- TaZrCrRu (space group P4mm): r²SCAN ΔEf -0.24 eV/atom
- η-AuSn4 (space group Ccce), +0.8% uniaxial strain along [100]: r²SCAN d_max from Sn to its first coordination shell 3.070 Å, avg. transverse strain εT -0.273 %
- L12 TaRh3 (space group Pm-3m), uniaxial strain ∥ [001]: +1.2%: LDA density of states N(E) averaged over approximately EF ± 0.2 eV 0.516 states/eV per atom, mean magnitude of the group velocity on the Fermi surface 5.462 10⁵ m/s, E_strain 2.208 meV/atom, σ_uniaxial (tensile > 0) 4.264 GPa
- CuZr2Sb3 (space group P-4m2): r²SCAN (remark: without LO-TO splitting) ω_max(Γ) 205 cm⁻¹
- Cs4Zn2SnSi (space group Amm2): PET-OMat-S (machine-learned potential) V/N 42.5 Å^3/atom
- CuGaSn (space group P4/nmm): PBEsol ΔEf -0.03 eV/atom
- HgZn3S3Te (space group R3m): Stillinger-Weber (force field) (remark: without LO-TO splitting) ω_max(Γ) 452 cm⁻¹
- rhombohedral potassium metaniobate: HSE06 calculated band gap 3.66 eV
- pyrite-type cobalt phosphosulphide: PBEsol V/N 12.7 Å^3/atom
- Zr3Ti6C2N (space group C2/m): PBEsol calculated band gap 0.00 eV
- AuCrS2 (space group R-3m), +2% biaxial strain in the (10-10) plane: r²SCAN magnetic moment 0.00 μB per atom
- cubic strontium ferrate(IV): PBEsol density of states N(E) averaged over approximately EF ± 0.4 eV 0.240 states/eV per atom, spin polarisation near the Fermi level -33.42 %, largest local spin magnetic moment μ_spin 2.676 Bohr magnetons [measured: ordered moment = 2.7 μB (cubic perovskite, for Fe, spiral order, near-stoichiometric oxygen)]